AlInSi₂S₆ (P312) | PBEsol+D3 | elastic constant C33 46.16 GPa | elastic constant C44 9.34 GPa | Poisson's ratio (Hill average) 0.262
Pd₃Cu₇ (C2/m), -2.4% uniaxial strain along [001] | r²SCAN | volume 12.5 Å³ per atom
Co₄CuSe₈ (F4̄3m), +0.5% biaxial strain in the (111) plane | r²SCAN | lattice constant a 9.891 Å | density 6.390 g/cm³ | mean distance to the nearest neighbour 2.344 Å | shortest distance from Se to its first shell of neighbours 2.338 Å | longest distance from Se to its first shell of neighbours 2.394 Å | strain normal to the (111) plane -0.562 %
4H-germanium carbide (P6₃mc) | r2SCAN+D3(BJ)-ATM | lowest optical phonon at the zone centre (negative if imaginary) 122.5 cm⁻¹ | mean electronic relative permittivity 7.542 | long-wavelength refractive index (mean over directions) 2.746 | birefringence (extraordinary less ordinary index) 0.040
CoPd₅ (P6̄2m), spins 120° spiral | GGA-PBEsol | calculated band gap 0.00 eV
AuCu₅ (Pmmn), +1.5% uniaxial strain along [001], other dimensions held | r²SCAN | density of states within about 0.4 eV of the Fermi level 0.287 states/eV per atom | energy relative to the unstrained cell 1.677 meV/atom | uniaxial stress, positive in tension 3.256 GPa
VNb3C2N2 (P3m1) | BEEF-vdW | density of states within about 0.2 eV of the Fermi level 0.617 states/eV per atom
Cr₂Ir (Cmcm) | GGA-PBEsol | volume 12.3 Å³ per atom
KNCO (R3m) | GW (G₀W₀@r2SCAN) | calculated band gap 7.79 eV
RuTiTaO₆ (P4₂nm) | WC | density of states within about 0.4 eV of the Fermi level 0.350 states/eV per atom | spin polarisation near the Fermi level -58.49 % | largest spin moment on one atom 0.692 μB
Pd2Li13 (P-1) | GGA-PBEsol | density of states within about 0.4 eV of the Fermi level 0.373 states/eV per atom
AlS2 (P-1) | HSE06+D3 | volume 23.3 Å³ per atom